formula, symmetry, case, functional, remark, result
"aqueous conversion of [Cu(H2O)4]⁺ (tetrahedral, singlet) to [Cu(H2O)3]⁺ (T-shaped, singlet)", -, water gained or lost referenced to the liquid, ωB97M-V/SMD//B3LYP-D4 with no outer waters, not checked against measurements, standard Gibbs energy change at 25 °C -3.2 kJ/mol
Pca2₁ Hf0.5Zr0.5O2 with Y on 6.25% and Ta on 6.25% of the cation sites, -, "(001) growth plane, +2% biaxial strain, disorder represented by a single quasi-random Hf14Zr14Y2Ta2O64 supercell", r2SCAN+rVV10, -, volume per cation site 34.63 Å³; mean polar displacement of the anions from their fluorite sites 0.259 Å; mean in-plane stress (positive if tensile) 8.0 GPa
wurtzite aluminum nitride, "P6_3mc, No. 186", "point defect Pt_{Al}, charge q = 0, 2S = 3, n_def = 1×10²⁰ cm⁻³, direction-averaged", HSE06 (partly with r2SCAN force constants) + T-matrix and Boltzmann transport, the same calculation in r2SCAN missed its lab check; leaves out scattering by the defect's spin or reorientation, lattice thermal conductivity at 200 K 149 W/(m K); lattice thermal conductivity at 400 K 101 W/(m K); lattice thermal conductivity at 600 K 74.6 W/(m K)
gaseous MoOI2⁻, -, "doublet, anion of: diiodooxomolybdenum", ωB97X-D3(BJ), -, zero-point energy 0.114 eV